First-principles data

Compound, Space group, Case, Method, V/N [Å3/atom]
ScHf13As14, P63, -, r²SCAN, 19.8
Co2GeSi3, R-3m, -, r²SCAN, 13.0
AsGa₃₆N₃₅, Pm, -, r²SCAN, 11.6
Na3Li12MgV15SiO48, P1, no spin, r²SCAN, 12.1
F₈Y₂Zn, P2₁/c, -, r²SCAN, 12.3
Bi₃HfO₃₆Ta₁₁Ti, P1, -, r2SCANh, 12.4
GeNa₃P₃Sn₂, Cm, -, r2SCAN+rVV10, 24.3
thulium aluminum garnet, Ia3̄d, -, r²SCAN, 10.5
B₂C₄KN₂, P6̄m2, -, r²SCAN, 17.0
Na2Be5O6, P-4m2, -, r²SCAN, 8.5
ordered Zr₀.₇₅Ti₀.₂₅O₂, I4̄2m, -, GGA-PBEsol, 10.9
CaLu2ZrSeS5, P1, -, r2SCAN+rVV10, 24.8